1. CaTiO3 perovskite, (111) film at 0% biaxial strain, space group Pnma, pseudocubic axes a ≤ b ≤ c: DFT-LDA (remark: the same calculation in PBEsol on the r2SCAN+rVV10 structure missed its lab check) ε∞,aa 6.31, high-frequency relative permittivity ε∞ in the b direction 6.30, clamped-ion dielectric constant in the c direction 6.30
2. first intermediate in the aqueous cleavage of the Si-N bond of Si(NH2)3-N(CH3)SiH3 (a cluster model of SiCN) by acid hydrolysis with H3O⁺, 3 further explicit waters, etchant at 1 mol/L, associative path; at this point: adduct: B3LYP-D4/C-PCM length of the Si–N bond to the leaving group 1.744 Å, silicon–oxygen distance in the new bond 1.919 Å, ∠(new bond, bond to LG) 92 °